DFT results

Q: What does r2SCAN give for hexagonal AlCTi₂ (P6₃/mmc) (Mₙ₊₁AXₙ structure, (0001) plane sheared along [1-100], remaining stresses relaxed to zero)?
A: The shear modulus G at small strain is 119 GPa.

Task: estimate the r2SCAN result for hexagonal Re (P6₃/mmc) (fully relaxed (0001)[2-1-10] shear deformation) (remark: in r2SCAN the structure is unstable, or nearly so, even before it's strained).
Answer: shear modulus G at small strain 165 GPa

Q: What does r2SCAN give for cubic CSi (F-43m) (fully relaxed (001)[100] shear deformation)?
A: The shear modulus G at small strain is 263 GPa.

Q: What does r2SCAN give for cubic Ru (Fm-3m) (fully relaxed (001)[100] shear deformation)?
A: The shear modulus G at small strain is 256 GPa.